Simulation summary

Calculations on a surface Ni atom (bonded to 4 Si, and to N of the adsorbate; 0.7 Å above the adsorbate-free surface's top heavy atom) beside intact adsorbed Ta(NtBu)(NEt2)3 on bare, unpassivated NiSi(010) (space group No. 62, Pnma setting, b shortest) (coverage 0.44 per nm²) with r²SCAN+rVV10 (remark: the thin slab distorts; the surface is metastable, as it has a lower form) yield a shortest Ni–Si bond length of 2.28 Å, a d<sub>max</sub>(Ni–Si) of 2.42 Å and a Ni–N bond length to the adsorbate of 2.10 Å.